Simulation summary

At the r2SCAN+rVV10 level, the SrTiO3(100) [Pm-3m]/GaSb(100) [F-43m] interface shows a work of separation of 0.77 J/m², a shortest distance across of 2.02 Å and an interface dipole of -0.59 eV. At the r2SCAN with HSE06 band edges level, an Ir2Si contact to Si(111), with interfacial In (remark: this method failed its lab check) shows an electron barrier of 0.80 eV and a hole barrier of 0.31 eV.